{"formula": "RaMgPH", "sg": "P3m1", "xc": "r2SCAN", "distance to the next valence band [eV]": 0.07}
{"formula": "tetragonal SrPb₃F₈", "sg": "#139", "xc": "r2SCAN", "distance to the next valence band [eV]": 0.00}
{"formula": "rhombohedral Cs₂TlAl₃F₁₂", "sg": "#166", "xc": "r2SCAN", "distance to the next valence band [eV]": 1.74}
{"formula": "PbSn2GeTe4", "sg": "P2/m", "xc": "r²SCAN+rVV10", "distance to the next valence band [eV]": 0.25}
{"formula": "orthorhombic Ag₃(NO₃)₂(N₃)", "sg": "#36", "xc": "r2SCAN", "distance to the next valence band [eV]": 0.00}
{"formula": "rhombohedral ZnAl₁₀O₁₆", "sg": "#160", "xc": "r2SCAN", "distance to the next valence band [eV]": 0.00}
{"formula": "orthorhombic SrLaGa₃O₇", "sg": "#35", "xc": "r2SCAN", "distance to the next valence band [eV]": 0.01}
{"formula": "SrB4O7", "sg": "Pmn21", "xc": "r2SCAN", "distance to the next valence band [eV]": 0.00}
{"formula": "rhombohedral CsGeCl3", "sg": "R3m", "xc": "r²SCAN+rVV10", "distance to the next valence band [eV]": 2.58}
{"formula": "orthorhombic La₂NBr₂F", "sg": "#72", "xc": "r2SCAN", "distance to the next valence band [eV]": 0.00}
{"formula": "orthorhombic LiCuMgS₂", "sg": "#49", "xc": "r2SCAN", "distance to the next valence band [eV]": 0.18}
{"formula": "monoclinic Y₃Si₂O₆Cl₅", "sg": "#12", "xc": "r2SCAN", "distance to the next valence band [eV]": 0.01}
{"formula": "rhombohedral CaAg₆F₈", "sg": "#148", "xc": "r2SCAN", "distance to the next valence band [eV]": 0.00}
{"formula": "orthorhombic Sr₃GaP₃", "sg": "#64", "xc": "r²SCAN+rVV10", "distance to the next valence band [eV]": 0.02}
{"formula": "triclinic C₁₀H₉NO₆", "sg": "#2", "xc": "r²SCAN+rVV10", "distance to the next valence band [eV]": 0.00}
{"formula": "NaTl2PaTe4", "sg": "P2/m", "xc": "r²SCAN+rVV10", "distance to the next valence band [eV]": 0.52}
{"formula": "monoclinic KBaYSi₂O₇", "sg": "#14", "xc": "r2SCAN", "distance to the next valence band [eV]": 0.00}
{"formula": "tetragonal CdSe (cadmium selenide)", "sg": "#136", "xc": "r²SCAN+rVV10", "distance to the next valence band [eV]": 0.00}
{"formula": "monoclinic C₁₈H₁₈O", "sg": "#4", "xc": "r²SCAN+rVV10", "distance to the next valence band [eV]": 0.06}
{"formula": "orthorhombic K₂Ag₂HfS₄", "sg": "#21", "xc": "r²SCAN+rVV10", "distance to the next valence band [eV]": 0.24}
{"formula": "C11H13N5O4S", "sg": "P-1", "xc": "r²SCAN+rVV10", "distance to the next valence band [eV]": 0.17}
{"formula": "trigonal Rb₂ZrAs₂S₆", "sg": "#147", "xc": "r²SCAN+rVV10", "distance to the next valence band [eV]": 0.14}
{"formula": "monoclinic CsSm(SeO₃)₂", "sg": "#15", "xc": "r2SCAN", "distance to the next valence band [eV]": 0.00}
{"formula": "tetragonal Cd₄AsTe₂I", "sg": "#121", "xc": "r²SCAN+rVV10", "distance to the next valence band [eV]": 0.00}